monoclinic NaLiSrMgF₆ (space group Pc, No. 7) by r²SCAN => calculated direct band gap 8.28 eV
trigonal Ca₃Tm₁₂H₄O₁₂F₁₄ (space group P-3m1, No. 164) by HSE (remark: 4f levels left out) => calculated energy gap 2.42 eV